First-principles data

Task: estimate the DFT-r2SCAN result for Cs2Sb3O13P3 in P-1 (at 300 K).
Answer: median free path (heat carriers) 6.3 nm, median speed (heat carriers) 1.5 km/s and median lifetime (heat carriers) 4.2 ps

Q: What does DFT-r2SCAN give for CaAsP in C2 (at 600 K)?
A: The median free path (heat carriers) is 11 nm, the median speed (heat carriers) is 2.8 km/s and the median lifetime (heat carriers) is 3.6 ps.

Q: What does DFT-r2SCAN give for paracostibite cobalt antimony sulfide (at 300 K)?
A: The median free path (heat carriers) is 110 nm, the median speed (heat carriers) is 3.1 km/s and the median lifetime (heat carriers) is 33 ps.

Q: What does DFT-r2SCAN give for ZnS in P3m1 (at 600 K)?
A: The median free path (heat carriers) is 120 nm, the median speed (heat carriers) is 2.7 km/s and the median lifetime (heat carriers) is 44 ps.

Q: What does DFT-r2SCAN give for indium monosulfide in Pnnm (at 600 K)?
A: The median free path (heat carriers) is 48 nm, the median speed (heat carriers) is 1.9 km/s and the median lifetime (heat carriers) is 23 ps.

Q: What does r2SCAN+rVV10 give for ordered BaTe0.5Se2.5 in Cm (at 300 K)?
A: The median free path (heat carriers) is 16 nm, the median speed (heat carriers) is 1.8 km/s and the median lifetime (heat carriers) is 7.8 ps.

Task: estimate the r2SCAN+U result for SrMgVP2O8 in P-1 (at 600 K).
Answer: median free path (heat carriers) 9.7 nm, median speed (heat carriers) 3.2 km/s and median lifetime (heat carriers) 2.6 ps

Task: estimate the DFT-r2SCAN result for Al2Ag2Se3S in C2 (at 300 K).
Answer: median free path (heat carriers) 4.5 nm, median speed (heat carriers) 1.4 km/s and median lifetime (heat carriers) 3.8 ps

Q: What does DFT-r2SCAN give for Ga2Cu2Se3S in C2 (at 300 K)?
A: The median free path (heat carriers) is 180 nm, the median speed (heat carriers) is 2.5 km/s and the median lifetime (heat carriers) is 55 ps.

Q: What does r2SCAN+U give for CoBa2SbO6 in I4/mmm (at 300 K)?
A: The median free path (heat carriers) is 23 nm, the median speed (heat carriers) is 3.2 km/s and the median lifetime (heat carriers) is 6.5 ps.

Task: estimate the DFT-r2SCAN result for SnPr2S5 in Pbam (at 600 K).
Answer: median free path (heat carriers) 3.9 nm, median speed (heat carriers) 2.1 km/s and median lifetime (heat carriers) 1.8 ps

Task: estimate the DFT-r2SCAN result for BiTiRuO6 in P312 (at 300 K).
Answer: median free path (heat carriers) 7.2 nm, median speed (heat carriers) 2.3 km/s and median lifetime (heat carriers) 4.2 ps

Task: estimate the DFT-r2SCAN result for zinc metagermanate in Pnma (at 300 K).
Answer: median free path (heat carriers) 28 nm, median speed (heat carriers) 3.5 km/s and median lifetime (heat carriers) 7.8 ps

Q: What does r2SCAN+rVV10 give for CuYBaSe3 in Cmcm (at 300 K)?
A: The median free path (heat carriers) is 19 nm, the median speed (heat carriers) is 1.9 km/s and the median lifetime (heat carriers) is 11 ps.

Q: What does DFT-r2SCAN give for Zr3GeO8 in I-42m (at 600 K)?
A: The median free path (heat carriers) is 3.9 nm, the median speed (heat carriers) is 3.5 km/s and the median lifetime (heat carriers) is 1.0 ps.

Task: estimate the DFT-r2SCAN result for Cr3Al2CuSe8 in R3m (at 600 K).
Answer: median free path (heat carriers) 56 nm, median speed (heat carriers) 2.7 km/s and median lifetime (heat carriers) 16 ps

Q: What does DFT-r2SCAN give for RuCuCa2O6 in P2_1/c (at 300 K)?
A: The median free path (heat carriers) is 24 nm, the median speed (heat carriers) is 3.5 km/s and the median lifetime (heat carriers) is 5.5 ps.

Task: estimate the r2SCAN+rVV10 result for Ca3Se2S in P-3m1 (at 600 K).
Answer: median free path (heat carriers) 15 nm, median speed (heat carriers) 2.6 km/s and median lifetime (heat carriers) 5.9 ps

Q: What does DFT-r2SCAN give for cerium thioborate in Pna2_1 (at 300 K)?
A: The median free path (heat carriers) is 27 nm, the median speed (heat carriers) is 2.5 km/s and the median lifetime (heat carriers) is 9.4 ps.

Q: What does DFT-r2SCAN give for thulium pentaphosphide in P2_1/m (at 600 K)?
A: The median free path (heat carriers) is 41 nm, the median speed (heat carriers) is 2.9 km/s and the median lifetime (heat carriers) is 12 ps.

Task: estimate the DFT-r2SCAN result for Ag2P2O7 in C2/c (at 600 K).
Answer: median free path (heat carriers) 5.6 nm, median speed (heat carriers) 2.1 km/s and median lifetime (heat carriers) 3.1 ps

Task: estimate the DFT-r2SCAN result for RuTmBa2O6 in Fm-3m (at 300 K).
Answer: median free path (heat carriers) 20 nm, median speed (heat carriers) 2.8 km/s and median lifetime (heat carriers) 11 ps

Q: What does r2SCAN+rVV10 give for Nb3SeI3Br4 in P3m1 (at 300 K)?
A: The median free path (heat carriers) is 47 nm, the median speed (heat carriers) is 1.9 km/s and the median lifetime (heat carriers) is 22 ps.

Task: estimate the r2SCAN+U result for NbMnMg2O6 in P1 (at 600 K).
Answer: median free path (heat carriers) 17 nm, median speed (heat carriers) 4.2 km/s and median lifetime (heat carriers) 3.2 ps